Calculated properties

1. CaYRhGe2 (space group C2/m, #12): r2SCAN ρλ figure of merit along the worst transport axis 52.9 ×10⁻¹⁶ Ω m²
2. CmSbS (space group P4/nmm): r2SCAN calculated band gap in the presence of spin-orbit coupling 0.00 eV